- gaseous TaCl5(NMe3), name: pentachloro(trimethylamine)tantalum: ωB97X-D3(BJ) largest Cl-Ta-N angle 175 degrees
- gaseous TaCl4(NEt2), name: tetrachloro(diethylamido)tantalum: ωB97X-D3(BJ) largest Cl-Ta-N angle 109 degrees